Calculated properties

trigonal Ge3Bi10Se2Te21 (No. 143), near configuration by GW (G0W0@PBEsol) → computed widest gap near the Fermi level 0.523 eV, computed gap between filled and empty levels 0.523 eV